r2SCAN+rVV10 run on hexagonal Al1 Ba1 Si1 (No. 187) finished: calculated VBM–CBM gap = 0.00 eV
r2SCAN meta-GGA run on InGaTe2, sheet (remark: doubtful) finished: electron affinity = 3.97 eV
DFT-LDA run on AlGa3N2P2 (P3m1), neutral P vacancy (next to 3 Al and 1 Ga), under +2.4% of biaxial strain in the (0001) plane, 32-atom cell finished: average DOS within approximately ±0.4 eV of the Fermi level = 0.097 states/eV per atom
r2SCAN meta-GGA run on hexagonal Na3Bi(0001) (No. 194), 19.2-Å-thick slab finished: nearest-neighbor distance averaged over all atoms = 3.149 Å, film thickness measured between the outermost atomic centers = 17.36 Å